First-principles data

AgNi3PdSn in R3m | DFT-PBEsol (remark: doubtful: the cell and its end members may not have kept one structure) | mixing energy relative to AgNi4Sn and AgPd4Sn in the F-43m structure: -0.428 meV atom⁻¹